When Sc substituting for Y in YNbO4 (P2/c) (1 in 4) is calculated with DFT (PBEsol), the a is 5.048 Å, the b-axis lattice constant is 5.356 Å, the unit-cell parameter c is 5.227 Å, the doped-site bond distance d_avg, averaged over the 8 nearest neighbours is 2.268 Å and the change in average atomic volume is -2.458 %.
We ran r2SCAN meta-GGA on A15 IrMo3 and found that its a is 4.974 Å. Measurements on IrMo3 (Pm-3n) find a = 4.968 Å (A15).